r2SCAN gives Fe2Si3 (P-3m1) an elongation of the equilibrium crystal shape of 1.04, a flatness of the equilibrium crystal shape of 1, a percentage of total facet area from the dominant form in the equilibrium morphology of 46 %, a weighted surface energy of the Wulff shape of 1.78 J/m², a ΔEf (5 nm particle) of -0.004 eV per atom and an equilibrium crystal shape (ECS) sphericity Ψ of 0.92.